First-principles data

r2SCAN predicts that the (10-10) surface of LaGeBO5 (P31) (ending in O over O, LaGe and O, from the bulk band edges) has an electron affinity of 2.72 eV.